Computed values

GeW2Se4S (P3m1) | HSE | calculated band gap: 1.57 eV
Sn$_{3}$MgSi$_{2}$Te$_{8}$ (R$\bar{3}$m, #166) | r2SCAN+rVV10 | volume: 32.0 Å³/atom